r2SCAN meta-GGA gives Ba2SnTe3 (space group C2/c) (ε_biax = +0.75% in the (001) plane) a mean atomic volume of 41.5 Å³ per atom.
DFT (PBEsol) gives Na2SrSe2 (space group P-3m1) (ε_biax = +1% in the (11-20) plane) a mean atomic volume of 27.4 Å³ per atom.
r2SCAN meta-GGA gives tetragonal tungsten bronze K3Li2Nb5O15 (space group P4/mbm) a mean atomic volume of 12.8 Å³ per atom.
PET-OMat-S (machine-learned potential) predicts that FeBi2F8 (space group C2/m) (ε_biax = +0.5% in the (001) plane) has a mean atomic volume of 15.3 Å³ per atom.
DFT (PBEsol) predicts that Mg2STe (space group Fdd2) has a mean atomic volume of 27.4 Å³ per atom.
SevenNet-l3i5 (machine-learned potential) predicts that HP-ErAgSn has a mean atomic volume of 23.5 Å³ per atom.
PET-MAD-S 1.6 (machine-learned potential) predicts that Fr2NiF6 (space group Fm-3m) has a mean atomic volume of 20.0 Å³ per atom.
r2SCAN meta-GGA gives In2SnS (space group P1) a mean atomic volume of 31.4 Å³ per atom.